Simulation summary

GGA-PBEsol run on Mg₄HgPbSe₄Te₂ (Cm, no. 8), biaxially strained by -1.5% in the (010) plane finished: harmonic average of the effective mass of holes over crystal directions = 1.146 m_0, strain energy per atom = 1.408 meV/atom, direction-averaged in-plane stress σ_ip (positive for tension) = -0.464 GPa